DFT results

We ran r2SCAN+rVV10 shifted to the HSE06 gap on LuNb6Cl18 (R-3) and found that its index of refraction at 589 nm for light polarized perpendicular to the c-axis is 2.60 and its refractive index along the c axis at 589 nm is 2.61.

When IrSe2F (P3m1) is calculated with r2SCAN shifted to the HSE06 gap + spin-orbit coupling, the index of refraction at 589 nm for light polarized perpendicular to the c-axis is 4.00 and the refractive index along the c axis at 589 nm is 2.90.

When Ca2AgSbS4 (Fmm2) is calculated with r2SCAN shifted to the HSE06 gap, the index of refraction along a at a wavelength of 589 nm is 3.69, the RI at 589 nm (along b) is 3.50 and the refractive index along the c axis at 589 nm is 3.28.

Experimentally, CaSO4·2H2O (C2/c) has a refractive index of 1.52 (gypsum, at 589 nm). When CaSO<sub>4</sub>·2H<sub>2</sub>O (C2/c) is calculated with r2SCAN+rVV10 shifted to the HSE06 gap, the refractive index at 589 nm at 10° to the c axis is 1.56, the n(589 nm) nearly ⊥ bc is 1.57 and the RI at 589 nm (along b) is 1.57.

We ran r2SCAN shifted to the HSE06 gap on K3LiAs2O7 (C2221) and found that its index of refraction along a at a wavelength of 589 nm is 1.63, its RI at 589 nm (along b) is 1.62 and its refractive index along the c axis at 589 nm is 1.61.

We ran r2SCAN shifted to the HSE06 gap on CuGa<sub>2</sub>GeO<sub>6</sub> (P1) and found that its refractive index for 589 nm light polarised at an angle of 62° to the a-axis is 1.89, its refractive index at 589 nm at 8° to the c axis is 1.96 and its refractive index for 589 nm light polarised at an angle of 29° to the a-axis is 1.99.

When RbCr<sub>2</sub>F<sub>7</sub> (P2/m) is calculated with r2SCAN+U shifted to the HSE06 gap, the refractive index for 589 nm light polarised at an angle of 44° to the a-axis is 1.47, the RI at 589 nm (along b) is 1.48 and the refractive index at 589 nm at 31° to the c axis is 1.53.

When C2H2Cu3I2N3 (P2/c) is calculated with r2SCAN+rVV10 shifted to the HSE06 gap, the RI at 589 nm (along b) is 2.10, the refractive index for 589 nm light polarised at an angle of 33° to the a-axis is 2.15 and the refractive index at 589 nm at 49° to the c axis is 2.24.

When KInI<sub>2</sub> (P4/mmm) is calculated with r2SCAN+rVV10 shifted to the HSE06 gap, the index of refraction at 589 nm for light polarized perpendicular to the c-axis is 2.57 and the refractive index along the c axis at 589 nm is 2.58.

We ran r2SCAN+rVV10 shifted to the HSE06 gap on C12H10BrN3O2S (P-1) and found that its refractive index at 589 nm at 50° to the c axis is 1.59, its refractive index at 589 nm in a direction 19° from the b axis is 2.07 and its refractive index for 589 nm light polarised at an angle of 29° to the a-axis is 2.61.

We ran r2SCAN+rVV10 shifted to the HSE06 gap on Cs<sub>3</sub>Pm<sub>2</sub>BiSe<sub>6</sub> (C2/m) and found that its refractive index along c* at a wavelength of 589 nm is 2.53, its RI at 589 nm (along b) is 2.73 and its index of refraction along a at a wavelength of 589 nm is 2.73.

We ran r2SCAN shifted to the HSE06 gap on LaGeS3 (P21/c) and found that its refractive index at 589 nm at 22° to the c axis is 2.62, its RI at 589 nm (along b) is 2.64 and its refractive index for 589 nm light polarised at an angle of 57° to the a-axis is 2.65.

When LiCo<sub>2</sub>TeO<sub>6</sub> (P1) is calculated with r2SCAN+U shifted to the HSE06 gap, the refractive index for 589 nm light polarised at an angle of 56° to the a-axis is 2.36, the refractive index at 589 nm in a direction 37° from the b axis is 2.44 and the refractive index at 589 nm at 31° to the c axis is 3.06.

We ran r2SCAN+U shifted to the HSE06 gap on TiV<sub>3</sub>O<sub>8</sub> (P1) and found that its refractive index for 589 nm light polarised at an angle of 23° to the a-axis is 2.53, its refractive index at 589 nm at 28° to the c axis is 2.61 and its refractive index at 589 nm in a direction 36° from the b axis is 2.72.

We ran r2SCAN+U shifted to the HSE06 gap on BaCoTaO<sub>5</sub> (C2/c) and found that its refractive index at 589 nm at 25° to the c axis is 2.10, its RI at 589 nm (along b) is 2.25 and its refractive index for 589 nm light polarised at an angle of 46° to the a-axis is 2.27.

We ran r2SCAN shifted to the HSE06 gap on LaCu<sub>3</sub>Se<sub>3</sub> (R-3) and found that its index of refraction at 589 nm for light polarized perpendicular to the c-axis is 3.44 and its refractive index along the c axis at 589 nm is 3.76.

When ordered Cs<sub>2</sub>Se<sub>0.5</sub>S<sub>0.5</sub> (P4/mmm) is calculated with r2SCAN+rVV10 shifted to the HSE06 gap, the index of refraction at 589 nm for light polarized perpendicular to the c-axis is 1.97 and the refractive index along the c axis at 589 nm is 1.98.

When Na<sub>2</sub>BaSnO<sub>4</sub> (I-42m) is calculated with r2SCAN shifted to the HSE06 gap, the index of refraction at 589 nm for light polarized perpendicular to the c-axis is 1.81 and the refractive index along the c axis at 589 nm is 1.83.

When Ba3SrSn2O6 (P-3m1) is calculated with r2SCAN shifted to the HSE06 gap, the index of refraction at 589 nm for light polarized perpendicular to the c-axis is 2.26 and the refractive index along the c axis at 589 nm is 2.12.

We ran r2SCAN shifted to the HSE06 gap + spin-orbit coupling on Cs2PaOCl5 (I4mm) and found that its index of refraction at 589 nm for light polarized perpendicular to the c-axis is 1.71 and its refractive index along the c axis at 589 nm is 1.72.

We ran r2SCAN+rVV10 shifted to the HSE06 gap on SrCuScTe<sub>2</sub>Se (Cmcm) and found that its index of refraction along a at a wavelength of 589 nm is 3.47, its RI at 589 nm (along b) is 3.37 and its refractive index along the c axis at 589 nm is 3.47.

We ran r2SCAN shifted to the HSE06 gap on Sr<sub>2</sub>BiPuO<sub>6</sub> (C2/m) and found that its refractive index at 589 nm in a direction 10° from the b axis is 2.39, its refractive index at 589 nm at 8° to the c axis is 2.42 and its refractive index for 589 nm light polarised at an angle of 44° to the a-axis is 2.46.

When CsMnBr<sub>3</sub> (R-3m) is calculated with r2SCAN+U+rVV10 shifted to the HSE06 gap, the index of refraction at 589 nm for light polarized perpendicular to the c-axis is 1.89 and the refractive index along the c axis at 589 nm is 1.90.

When RbCaBi (P4/nmm) is calculated with r2SCAN+rVV10 shifted to the HSE06 gap, the index of refraction at 589 nm for light polarized perpendicular to the c-axis is 3.21 and the refractive index along the c axis at 589 nm is 3.41.